First-principles data

gas-phase dissociative ionization e⁻ + CrO2H(OiPr) → Cr(O)H(OiPr)⁺ + O + 2 e⁻ / ωB97M-V//ωB97X-D3(BJ) (remark: not checked against measurements; the double hybrid and the other functionals disagree) / minimum energy thermochemically required for the reaction at 0 K 13.27 eV
α-quartz SiO2(0001) surface with 9.7 geminal OH groups per nm², etch step (*O)SiF3 + PF5(g) → *OPF4 + SiF4(g) (PF5 breaking the last Si-O back bond; once the site has reacted with 1 HF), 1.44 nm² cell / HSE06-D3(BJ)//r2SCAN+rVV10 (remark: not checked against measurements; includes a rearrangement after desorption; other bonds change too) / energy required to desorb the volatile reaction product -2.10 eV
rutile TiO2 with 1 Ti replaced by Be and 2 interstitial hydrogen in a supercell of 16 formula units, lowest arrangement found, stress-free, space group P1, the ideal rutile cell's axes a ≤ b / DFT (LDA) (remark: not checked against measurements; the rutile cell is partly reconstructed; the rutile cell can't hold a distortion that may lower it; the cell is polar, so this may be a frozen ferroelectric's response; undoped rutile TiO2 comes out much too soft; includes local shifts around the defects) / ionic dipole moment per unit volume from formal charges 15.5 μC cm⁻²
*SiBrI3 → *SiBrI2 + *I on TaSi2(10-12) (Si-terminated) / harmonic transition-state theory on optB88-vdW//rev-vdW-DF2 (remark: the same calculation in rev-vdW-DF2 missed its lab check on barriers) / log₁₀ of the forward rate constant kf (s⁻¹) at 200 °C 11.2 / log₁₀ of the forward rate constant kf (s⁻¹) at 300 °C 11.4 / log₁₀ of the forward rate constant kf (s⁻¹) at 400 °C 11.6 / log10 of the reaction probability per incident gas molecule at 300 °C -0.1
CF3C(O)2CHC(CF3)O* dissociation into CHC(CF3)O* and CF3C(O)O* on Rh(211) / harmonic transition-state theory on rev-vdW-DF2 (remark: this method missed its lab check on barriers) / log₁₀ of the forward rate constant kf (s⁻¹) at 200 °C 7.9 / log₁₀ of the forward rate constant kf (s⁻¹) at 300 °C 8.9 / log₁₀ of the forward rate constant kf (s⁻¹) at 400 °C 9.7 / log10 of the reverse rate constant in s⁻¹ at 300 °C, per site at unit coverages -2.2
Ti(N(CH3)2)(NH3) on N/Ti-terminated TiN(100) / rev-vdW-DF2 / net QTAIM charge on the adsorbate 0.40 e / work function change upon adsorption at one adsorbate per 1.07 nm² -0.79 eV / top harmonic vibrational frequency of the adsorbed species 3370 cm⁻¹
the reaction CCN* → CN* + C* on Ir(111) / rev-vdW-DF2 (remark: this method missed its lab check) / activation energy (Ea) relative to the adsorbed reactant state 1.22 eV
Si0.5Ge0.5(100)-(2×1), with one H on each dimer atom versus amorphous SiO2 with 4.1 OH per nm², initial uptake of AsH3 with no inhibitor, precursor at 10 Pa / transition-state theory on rev-vdW-DF2//r2SCAN+rVV10 (no better than guessing on published processes) (remark: this method missed its lab check on sticking probabilities; first steps on ideal surfaces, not a film's selectivity; one patch of a glass that a learned potential made; the limits are for a further step that takes 1 s or no time; the slab has a lower form; this approach missed its lab check on selectivity) / lower bound on log10 of the ratio of the uptake rate on H-terminated SiGe to that on SiO2 at 400 °C 2.8 / lower bound on log10 of the ratio of the uptake rate on H-terminated SiGe to that on SiO2 at 500 °C 2.5 / lower bound on log10 of the ratio of the uptake rate on H-terminated SiGe to that on SiO2 at 600 °C 2.2 / upper bound of the log10 uptake rate on hydrogen-terminated SiGe relative to SiO2 at 400 °C 5.5 / upper bound of the log10 uptake rate on hydrogen-terminated SiGe relative to SiO2 at 500 °C 4.8 / upper bound of the log10 uptake rate on hydrogen-terminated SiGe relative to SiO2 at 600 °C 4.3
a-InGaZnO (In:Ga:Zn = 5:1:6), O atom (bonded to 1 In and 2 Zn; 3.68 Å from the defect) at interstitial H (charge +1; as a hydroxyl; nearest metals Zn at 2.5 Å, In at 2.6 Å, In at 2.7 Å, In at 3.1 Å and Ga at 3.2 Å) / DFT-r2SCAN (remark: such values missed their lab check; a learned potential made the glass) / ¹⁷O quadrupole coupling C_Q (eQV_zz/h) 4.74 MHz / asymmetry ηQ of the quadrupole coupling tensor 0.12
NiCl2(10-14), reaction Ni(acac)* + Cl* → Ni vacancy + NiCl(acac)(g) at a top Ni atom (originally bonded to 5 Cl), 1.44 nm² cell / ωB97M-V//r2SCAN+rVV10 (remark: not checked against measurements) / energy required for desorption of the etch product 3.05 eV
NbNiTe5 (space group Cmcm), r2SCAN structure, axes a < b < c / DFT-PBEsol (remark: without dispersion, so weakly bound layers or chains may lie too far apart) / ρ₀λ product along a (constant mean free path approximation) 21.5 ×10⁻¹⁶ Ω m² / resistivity–mean free path product for transport along b, constant-λ approximation 160 ×10⁻¹⁶ Ω m² / product of bulk resistivity and electron mean free path for current along c, with constant mean free path 30.8 ×10⁻¹⁶ Ω m² / ρλ product (constant mean free path, from the direction-averaged conductivity) 35.2 ×10⁻¹⁶ Ω m²
α-BeO, Be-site C, charge -4, C relaxed off the site, like an interstitial beside a vacancy / DFT-PBEsol / interatomic distance from C to its 2nd nearest O among the neighbours of C and of its original site 2.78 Å / k_stretch(C–O) for the 2nd nearest O neighbouring C or its starting site 3.1 eV/Å² / d(C–O) for the 3rd–4th closest O atoms among the neighbours of C and of its original site 2.93 Å / stretching constant k(C–O) for the 3rd–4th nearest O among atoms neighboring C or its starting site 0.4 eV/Å²
(2×1)-reconstructed Si0.5Ge0.5(100) with each dimer atom capped by one Cl, reaction SiHCl3 → SiHCl2* + Cl* (opening one of the surface's Si-Ge bonds), 1.22 nm² cell / optB88-vdW//r2SCAN+rVV10 (remark: not checked against measurements; one random arrangement of the alloy) / reaction energy before product desorption, relative to the separated reactants 1.06 eV
non-crystalline InGaZnO4 formed by cooling at 270 kelvin per picosecond, O atom (of those within 4 Å) whose 1s level changes most at interstitial H (charge -1) / HSE06 ΔSCF on r2SCAN geometries (remark: not checked against measurements; a learned potential made the glass; without the cell's charged background, about 0.2 eV higher per unit of positive charge; some sites aren't minima in HSE06; some sites include a lasting rearrangement of the glass; most sites probably have a lower form) / mean O 1s core-level binding-energy shift over 32 sites (relative to the O mean in the defect-free film) -0.25 eV / O 1s core-level shift (CLS) from the mean O 1s BE of the defect-free film, minimum across 32 sites -1.23 eV / ΔBE(O 1s) relative to the O mean in the defect-free film (max of 32 sites) 0.47 eV / O 1s core-level binding energy shift relative to the O average in the defect-free film, averaged over the 3 sites bonded to 1 Ga and 3 Zn 0.10 eV / O 1s core-level binding energy shift relative to the O average in the defect-free film, averaged over the 6 sites bonded to 2 In and 1 Ga -0.17 eV / O 1s core-level binding energy shift relative to the O average in the defect-free film, averaged over the 3 sites bonded to 1 In and 2 Ga -0.13 eV
AuAl2 (space group Fm-3m), fluorite-type structure, in shear on (001) along [100], other stresses relaxed / DFT-r2SCAN (remark: the structure may change to another form before the highest stress) / relative volume change at 14.9% shear strain -0.9 % / relative volume change at 15.8% shear strain -1.0 % / relative volume change at 17.5% shear strain -1.4 % / relative volume change at 21% shear strain -2.2 % / relative volume change at 23.2% shear strain -2.7 % / relative volume change at 24.5% shear strain -2.9 %
single-layer SnTe with the SnS-type structure, at +4% biaxial strain, relaxed from a polar start / DFT-r2SCAN (remark: not checked against measurements) / σ_armchair (2D, tension positive) 0.91 N/m / zigzag 2D stress σ_zig (positive = tensile) 1.73 N/m
Mo(NH3)Cl3 on Mo/N-terminated β-Mo2N(001) / RPBE//rev-vdW-DF2 (remark: the same calculation in rev-vdW-DF2 missed its lab check; some starts fell apart, so it may be short-lived) / ΔEf [Mo(s), HCl(g), NH3(g), H2(g) reference] -3.78 eV
gas-phase dissociative electron attachment e⁻ + AsMe2(NCO) → AsMe(NCO) + CH3⁻ / PBE0-D3(BJ)//ωB97X-D3(BJ) (remark: not checked against measurements) / minimum energy thermochemically required for the reaction at 0 K 2.72 eV
substitutional antimony impurity at the Σ5 (210)[001] symmetric tilt grain boundary in face-centered cubic copper, one Sb atom per 0.14 nm² of boundary, pulled along its normal at 0 K with the lateral lattice held, 30-site bicrystal 3.6 Å across at its narrowest with boundaries 12 Å apart, strain counted from the clean bicrystal's length, tension positive / DFT-PBEsol / normal stress at 18% strain 14.1 GPa / normal stress at 19.5% strain 14.8 GPa / normal stress at 20.25% strain 15.1 GPa
vicinal 4H-SiC(000-1) surface with bilayer steps and H termination, reaction SiH2(g) + H* → SiH3* (insertion in a surface bond) at a surface Si atom at a step's edge, 2.62 nm² cell / transition-state theory on ωB97M-V//r2SCAN+rVV10 (remark: not checked against measurements) / log k (base 10, s⁻¹) referenced to the adsorbed state, T = 1100 °C 11.4 / log k (base 10, s⁻¹) referenced to the adsorbed state, T = 1350 °C 11.6 / log k (base 10, s⁻¹) referenced to the adsorbed state, T = 1600 °C 11.8
gas-phase dissociative electron attachment e⁻ + ScH(NHMe)2 → Sc(NHMe)2 + H⁻ / CCSD(T)//ωB97X-D3(BJ) (remark: not checked against measurements) / minimum energy thermochemically required for the reaction at 0 K 2.47 eV
clean platinum (111) surface, MoO2Cl2 adsorbed on a full inhibitor layer of acetylacetone (enol) (bound by Hacac → C5H7O2* + ½ H2; 2.4 per nm²), 1.67 nm² cell / transition-state theory on optB88-vdW//r2SCAN+rVV10 (remark: not checked against measurements; with estimated vibrations) / activation energy for molecular desorption from the Arrhenius equation at 400 °C 0.71 eV / log10(k_des/s⁻¹) for molecular desorption at 250 °C 10.5 / log10(k_des/s⁻¹) for molecular desorption at 400 °C 12.0 / log10(k_des/s⁻¹) for molecular desorption at 550 °C 13.0
the gas-phase ion-pair formation e⁻ + MoFCl3 → MoCl3⁺ + F⁻ + e⁻ / ωB97M-V//ωB97X-D3(BJ) (remark: not checked against measurements) / minimum energy thermochemically required for the reaction at 0 K 10.35 eV
Si (Fd-3m) with In on 0.463% of the Si sites (2.3×10²⁰ cm⁻³), periodic array of neutral dopants, at the undoped r2SCAN lattice, no spin-orbit coupling / LAK on r2SCAN geometries (remark: the same calculation in HSE06 missed its lab check) / computed host band gap change from the same number of free holes alone (jellium countercharge, no dopant atoms) 0.005 eV / hole optical mass in the jellium-doped pure host at equal carrier density 0.349 m_e / unscreened plasma energy of the pristine host with as many holes and a uniform compensating background charge 0.952 eV